DFT results

Task: estimate the r2SCAN result for an O atom (of a hydroxyl; neighbours In at 2.07 Å (which has 6 O), In at 2.11 Å (6 O); H at 0.977 Å; 0.98 Å from the defect) at an O vacancy holding two H (charge +2; as one H on metal and a hydroxyl; the missing O was bonded to 2 Ga and 2 Zn; nearest metals Ga at 1.8 Å, Ga at 1.9 Å, Zn at 2.6 Å, Zn at 3.4 Å and Zn at 3.6 Å) in low-density a-InGaZnO4 model with ρ = 5.24 g·cm⁻³ (remark: such values missed their lab check; a learned potential made the glass; includes a lasting rearrangement of the glass; the sign means little, as η is near 1).
Answer: nuclear quadrupole coupling constant C_Q of ¹⁷O 6.49 MHz and EFG asymmetry parameter η 0.99